1. orthorhombic TcP3(010) [Pnma], 6.1 Å thick film: DFT-r2SCAN average distance from each atom to its closest neighbor 2.217 Å, film thickness measured between the outermost atomic centers 5.048 Å, smallest interatomic separation 2.165 Å
2. ZrSnS4 [P1], Ta substituting for Sn (site 1 of 2), 1 in 4: r²SCAN+D3(BJ) computed energy gap between occupied and unoccupied states 0.000 eV
3. rhombohedral Ba2PdCuAl6 [R-3m], neutral Al vacancy (V_{Al}), cell size N_atoms = 40: DFT-HSE06 D(E) averaged from about 0.4 eV below to about 0.4 eV above EF 0.271 states/eV per atom
4. cubic GaAlGe(110) [F-43m], 8.8 Å thick film: DFT (LDA) vacuum work function 4.56 eV
5. cubic CrMnIrSi(110) [F-43m], 8.2 Å thick film: DFT-PBEsol (remark: doubtful) average distance from each atom to its closest neighbor 2.472 Å, film thickness measured between the outermost atomic centers 6.487 Å, smallest interatomic separation 2.441 Å
6. Ti2VCN2 [I4/mmm], Ni substituting for V, 1 in 5: DFT-HSE06 (remark: doubtful) D(E) averaged from about 0.4 eV below to about 0.4 eV above EF 0.238 states/eV per atom
7. monoclinic Ag3In [C2/m]: DFT-r2SCAN unit-cell parameter a 5.909 Å, unit-cell edge length b 5.913 Å, lattice constant c 8.892 Å
8. monoclinic Sc2Zr2O7 [C2/m]: DFT-HSE06 atomic volume 14.7 Å^3/atom
9. MnNi14Sn [P4/mmm], neutral O interstitial, 32-atom cell: DFT-PBEsol D(E) averaged from about 0.4 eV below to about 0.4 eV above EF 1.358 states/eV per atom, spin polarization ratio near the Fermi energy -35.10 %, net μ_spin per cell 19.15 Bohr magnetons, highest spin magnetic moment among all atomic sites 3.112 Bohr magnetons
10. rhombohedral Li5Tl2 [R-3m]: r²SCAN+rVV10 D(E) averaged from about 0.4 eV below to about 0.4 eV above EF 0.334 states/eV per atom
11. triclinic InGa3Al4Sb4As4 [P1]: DFT-PBEsol formation energy -0.19 eV per atom
12. orthorhombic neodymium(III) bromide (NdBr3) [Cmcm], sheet, 2-layer slab: r²SCAN+D3(BJ) ionization potential (IP) 7.09 eV